Calculations on Ti₂CuHg in P4/mmm with optB86b-vdW (remark: doubtful: it includes the strain energy of another functional's geometry) yield a ΔH_mix relative to TiHg (P4/mmm) and TiCu (P4/mmm) of 19.76 meV/atom.
With rVV10, we obtain for Sn₂S₃Se in P-1 (-0.8% biaxial strain parallel to (100)) a total energy per atom referenced to zero strain of 1.258 meV/atom and an average in-plane stress (tensile positive) of -1.020 GPa.
With HSE, we obtain for LiSr₂AgO₄ in P4/mmm (-1.5% uniaxial deformation along [001]) a computed Eg (direct) of 2.420 eV, a total energy per atom referenced to zero strain of 1.620 meV/atom and a tension-positive uniaxial stress of -2.518 GPa.
Calculations on Pb₃CdSe₂Te₂ in R-3m with PET-OMAD-S (machine-learned potential) yield an elastic stiffness constant C44 of 34.67 GPa, a Hill-averaged Poisson ratio of 0.288, a polycrystalline longitudinal elastic wave velocity vl of 3.155 km/s, a transverse sound velocity vt of the polycrystalline aggregate of 1.722 km/s and a Debye temperature from elastic constants of 185.9 K.
Calculations on KTlS₅ in Cm (with the lattice vectors of RbTlS₅) with HSE yield a computed electronic band gap of 2.4 eV.
With PET-OMAD-S (machine-learned potential), we obtain for BiSbTe₃ in P2₁/m a volume per atom of 35 A^3/atom.
Calculations on MgAg₂Cu in I4/mmm (-1.2% biaxial strain parallel to (110)) with PET-OMAD-S (machine-learned potential) yield a minimum optical phonon frequency ω_min at the Γ point (imaginary modes negative) of 97.12 cm⁻¹.
With LDA, we obtain for Lu3AsS2 in P-3m1 an E_form of -1.9 eV/atom.
With PET-MAD-S 1.6 (machine-learned potential), we obtain for Be₃CdSe₂Te₂ in R3m a bulk elastic modulus of 56 GPa.
Calculations on Nb8Hf in I4/mmm with GFN1-xTB (tight binding) yield a bulk elastic modulus of 90 GPa.
With MACE-MPA-0 (machine-learned potential), we obtain for zinc-blende SiC (+1% equibiaxial strain in (111), other strain components zero) a total energy per atom referenced to zero strain of 3.810 meV/atom and an average in-plane stress (tensile positive) of 5.683 GPa.
Calculations on In₂SnGeSe₄ in P2/m with GGA-PBEsol yield a ρ of 6.310 g/cm³, a mean NN distance of 2.854 angstrom, a unit-cell parameter a of 7.086 angstrom, a cell parameter along the b axis of 4.081 angstrom, a unit-cell edge length c of 7.095 angstrom and an interaxial angle β in the conventional cell of 109.1 deg.
Calculations on Na₂SrS₂ in P-3m1 with mTASK yield a computed Eg (direct) of 6.317 eV.
With optB88-vdW, we obtain for WMnFeAl in F-43m an E_form of -0.3 eV/atom.
With M06-SX, we obtain for Hg₄S₂SeTe in I-42m (with the lattice vectors of Cd₄S₂SeTe) a computed Eg (direct) of 0.154 eV.
With MACE-MPA-0 (machine-learned potential), we obtain for InAlPSb in R3m a minimum optical phonon frequency ω_min at the Γ point (imaginary modes negative) of 31.85 cm⁻¹.